Calculated properties

| Compound | Space group | Case | Theory | Remark | Result |
|---|---|---|---|---|---|
| Ni2AuSn | F-43m | - | DFT-PBEsol | - | density of states N(E) averaged over approximately E_F ± 0.2 eV 0.593 states/eV per atom; average v_F 6.037 10⁵ m/s |
| tetragonal Hf2 Ir4 Mg1 Zn1 | I4/mmm | using the Ir4MgZnAl2 cell parameters | DFT-HSE06 | - | density of states N(E) averaged over approximately E_F ± 0.2 eV 0.101 states/eV per atom |
| hexagonal Al1 Cu6 Pt1 | P-6m2 | - | DFT-PBEsol | doubtful | density of states N(E) averaged over approximately E_F ± 0.2 eV 0.341 states/eV per atom |
| cubic Ta1 Ti2 | Fd-3m | - | DFT (LDA) | - | density of states N(E) averaged over approximately E_F ± 0.2 eV 2.113 states/eV per atom; largest on-site spin moment 0.000 Bohr magnetons |
| orthorhombic Fe1 Rh1 Zr2 | Cmmm | - | DFT-PBEsol | - | density of states N(E) averaged over approximately E_F ± 0.2 eV 0.703 states/eV per atom; spin polarization near the Fermi level 30.03 %; largest on-site spin moment 0.996 Bohr magnetons |
| K2TaRuO6 | Fm-3m | - | r²SCAN-L | not the ground state | density of states N(E) averaged over approximately E_F ± 0.2 eV 0.286 states/eV per atom; spin polarization near the Fermi level 42.01 %; largest on-site spin moment 1.508 Bohr magnetons |
| Al4N3P | Amm2 | - | WC | - | density of states N(E) averaged over approximately E_F ± 0.2 eV 0.059 states/eV per atom |
| orthorhombic Ni1 Pd1 Pt1 Si2 | Pmc21 | - | DFT-PBEsol | - | density of states N(E) averaged over approximately E_F ± 0.2 eV 0.148 states/eV per atom |